DFT results

formula & symmetry & system & theory & result & measured \\
\hline
tetragonal CdGa$_{2}$SiAs$_{4}$ & I-42m & (110) surface, against: TiO2 & band alignment (HSE06, as a correction to r2SCAN+rVV10) & barrier for electrons from rutile TiO2 by HSE06 at the most stable face 0.83 eV; barrier for holes from rutile TiO2 by HSE06 -2.96 eV; limiting barrier from rutile TiO2 by HSE06 -2.96 eV & - \\
orthorhombic K$_{2}$BaGa$_{4}$Si$_{8}$Te$_{24}$ & P222 & - & r2SCAN+rVV10 & density 4.54 g/cm³; energy above competing phases 29 meV/atom; cohesive energy 3.31 eV/atom & - \\
hexagonal KGa$_{2}$W$_{6}$N$_{9}$ (potassium gallium tungsten nitride) & P-6 & - & r2SCAN & energy above competing phases 104 meV/atom; states at Fermi level 0.17 per eV per atom & - \\
AgCuAl2Te4 & I-4 & - & r2SCAN & formation energy -0.42 eV per atom & - \\
monoclinic Mo$_{3}$Ga$_{3}$Ge$_{2}$As & C2 & - & r2SCAN+rVV10 & magnetic moment 0.00 μB per atom & - \\
tetragonal Zr$_{3}$P (zirconium phosphide) & P4$_{2}$/n & (111) surface & r2SCAN & surface energy 1.87 J/m² & - \\
perovskite ScVO$_{3}$ & - & neutral Sc vacancy defect, in the scandium-rich limit & r2SCAN & formation energy 5.66 eV & - \\
orthorhombic WMoTe$_{4}$ (tungsten molybdenum telluride) & Pmmn & - & r2SCAN+rVV10 & density 8.51 g/cm³; energy above competing phases 14 meV/atom; cohesive energy 4.27 eV/atom & - \\
hexagonal NbCoSi (niobium cobalt silicide) & P-62m & - & r2SCAN & largest atomic moment 0.96 μB; magnetisation 0.00 T; size of the spin polarisation at Fermi level 0.00 %; lead of parallel spins over the best other order -18 meV per magnetic atom & - \\
β-molybdenum diboride & - & - & r2SCAN & formation energy -0.45 eV per atom & MoB2 (hexagonal, P6/mmm): formation enthalpy -96.3 kJ/mol (298 K) \\
tetragonal BiCuI$_{4}$ (bismuth copper iodide) & P4$_{1}$22 & - & r2SCAN+rVV10 & shear modulus 10 GPa; Young's modulus 26 GPa & - \\
orthorhombic intermetallic TiW$_{3}$ & Immm & (103) surface & r2SCAN & surface energy 3.42 J/m² & - \\